Within PBEsol+DMFT, VMo3B4 (Pm) is found to have a largest persistent d-electron local moment in the paramagnet of 0.152 μB, a largest instantaneous d-shell moment m_inst of 1.768 μB and a quasi-particle mass in units of the bare band mass of 1.125.

the Na2PtS2(010) surface (Immm, orthorhombic) (16.5 Å thick film) was studied in mTASK, where its CBM depth below vacuum equals 4.0 eV.

Within SG4, a Pb-for-La substitution in La2CuO4 (Cmce, orthorhombic) (1 of 8 replaced) is found to have a density of states N(E) averaged over approximately EF ± 0.4 eV of 0.182 states/eV per atom.

Within HSE12, a Fe-for-Ni substitution in ZrNi4Cu (F-43m, cubic) (1 of 16 replaced) is found to have a density of states N(E) averaged over approximately EF ± 0.4 eV of 0.297 states/eV per atom, a near-EF spin polarization of 9.06 %, a total spin magnetic moment of the cell of 8.327 μB and a maximum local spin moment of 3.335 μB.

Pd2Au2Zn (Fmmm, orthorhombic) was studied in r2SCAN+SOC, where its volume equals 15 Å^3/atom.

Within r2SCAN+D3(BJ)-ATM, a Ga-for-Zn substitution (site 1 of 3) in Cd2HgZn3S6 (P3m1, trigonal) (1 of 12 replaced) (remark: doubtful: the moment doesn't fit the electron count, so bands are partly filled on this k-mesh) is found to have a total spin magnetic moment of the cell of 0.556 μB and a maximum local spin moment of 0.105 μB.

Within GGA-PBEsol, Rh substituting for Co (site 2 of 4) in TaNb2MoCo8 (P3m1) (1 in 24) is found to have a lattice parameter a of 4.690 angstrom, a lattice constant c of 7.683 angstrom, an average distance from the dopant site to its 6 nearest neighbors of 2.425 angstrom and a change in average atomic volume of 1.001 %.

Within HSE, a (100) film of Fe3Ir (about 8 Å thick ({0001} on the underlying hexagonal axes), with Ru for the outermost Fe) is found to have a density of states N(E) averaged over approximately EF ± 0.2 eV of 0.557 states/eV per atom, a near-EF spin polarization of 11.19 % and a maximum local spin moment of 3.170 μB.

the GdRuO4(001) surface (P21/c, monoclinic) (7.2 Å thick film) was studied in GGA-PBEsol (remark: not the ground state; doubtful), where its total magnetic moment per atom equals 1.2 μB per atom.

VOF2 (Cc, monoclinic) was studied in PBEsol+DMFT, where its largest persistent d-electron local moment in the paramagnet equals 1.049 μB and its largest instantaneous d-shell moment m_inst equals 1.553 μB.

MoWPd2Pt2 (Pmm2, orthorhombic) was studied in DFT-LDA (remark: doubtful: it includes the strain energy of another functional's geometry), where its enthalpy of formation equals -0.3 eV/atom.

the Cd2Hg3Te5(100) surface (Imm2, orthorhombic) (6.9 Å thick film) was studied in r²SCAN, where its specific surface energy equals 0.2 J/m^2.

A neutral K vacancy defect in Cs2K2HgAs2 (R-3m, rhombohedral) (28-atom host supercell) was studied in r²SCAN, where its mean radial displacement of the defect's first coordination shell (positive outward) equals -0.046 angstrom and its largest host-atom relaxation distance equals 0.307 angstrom.

the LuCuO3(100) surface (Pnma, orthorhombic) (9.1 Å thick film) was studied in HSE12s+SOC, where its E_vac − E_VBM equals 7.2 eV.

A Cs-for-Fr substitution (next to 3 Cl and 3 H) in Fr3HCl2 (P-3m1, trigonal) (1 of 12 replaced) was studied in DFT-LDA (remark: doubtful: it includes the strain energy of another functional's geometry), where its substitution energy equals -0.2 eV.

Cd substituting for Na in Cs2NaGaF6 (R-3m) (1 in 4) was studied in BEEF-vdW, where its theoretical largest eigenvalue gap in the neighborhood of the Fermi level equals 4.287 eV and its theoretical energy gap between occupied and unoccupied states equals 0.000 eV.